According to HSE06 ΔSCF on r2SCAN+rVV10 geometries, a surface Hf atom (bonded to 6 O; 1.5 Å below the adsorbate-free surface's top heavy atom) beside the adsorbed product of the step O-H* + (O)2Hf(NEtMe)2* → (O)3Hf(NEtMe)* + HNEtMe (earlier: Hf(NEtMe)4 binds at O-H and loses NEtMe as HNEtMe, then the grafted group loses NEtMe as HNEtMe to another O-H) on hydroxylated m-HfO2(001) slab with 7.6 bridge-bonded OH per nm² of surface (coverage 0.95 per nm²) (remark: its lab check passed, but had no case like this; the product may have lower forms; less sure for a transition metal in a compound) has a XPS chemical shift of Hf 4f7/2 from the substrate component of -0.46 eV.